Calculated properties

| Formula | Symmetry | Method | Remark | Result |
|---|---|---|---|---|
| PaBr₃Cl | Cmcm, no. 63 | r²SCAN+rVV10 | - | average electron effective mass 40.00 m0 |
| K₃Sr₂NpS₆ | C2/m, no. 12 | HSE06 | - | computed minimum direct band gap 2.05 eV |
| CoPt9Cu2 | P4/mmm | r²SCAN | metallic, and in good metals electrons carry most of the heat | B/G ratio 2.94; longitudinal wave velocity 4.37 km s⁻¹; shear wave velocity 2.11 km s⁻¹; average elastic wave velocity vm 2.37 km s⁻¹; θ_Debye 290 K; glass limit of κ_lat 0.81 W m-1 K-1 |
| Cs₂CaYbAs₂ | P-4m2, no. 115 | r²SCAN+rVV10 | - | E_form -1.06 eV/atom |
| CsSb₂ | C2/m, no. 12 | r²SCAN+rVV10 | - | distance between nearest antimony atoms 2.91 Å; Cs–Sb nearest-neighbor distance 3.81 Å |
| SO2ClF | Pca21 | r²SCAN+rVV10 | - | mean atomic volume 17.5 A^3/atom |
| ZrNi₄Al₂ | P2₁/m, no. 11 | r²SCAN | - | unscreened free-carrier plasma energy ħω_p 3.32 eV; unscreened plasma energy (minimum over polarisation directions) 2.53 eV; ħω of the lowest plasmon 16.60 eV; −ε′/ε″ (633 nm) 0.04; solar absorptance at zero transmittance 43 %; T_lum (film thickness 10 nm) 26 % |
| Ni₂PdSe₄ | Fd-3m, no. 227 | r²SCAN | - | compression modulus 99 GPa |
| holmium monobismuthide | Fm-3m, no. 225 | r²SCAN+rVV10 | - | Fermi-level density of states g(EF) in the presence of SOC 0.15 per eV per atom |
| Y₄AuO₇ | C2/m, no. 12 | r²SCAN | - | mean atomic volume 13.7 A^3/atom |
| PbAs₂O₆ | P-31m, no. 162 | r²SCAN | - | Pb 6s orbital occupancy per atom 1.9; occupied Pb 6s band center relative to the valence band maximum -5.20 eV; Pb 6p orbital occupancy per atom 0.8; occupied Pb 6p band center relative to the valence band maximum -3.86 eV; As 4s orbital occupancy per atom 0.7; occupied As 4s band center relative to the valence band maximum -10.34 eV |
| Y3CoGa3Ge2 | P-62m | r²SCAN | - | D(EF) 0.27 per eV per atom |